First-principles data

We ran PBE+D3(BJ) on a freestanding sheet of TaS₂ (bilayer, 180° twist, S above a hollow site) and found that its WF is 5.95 eV.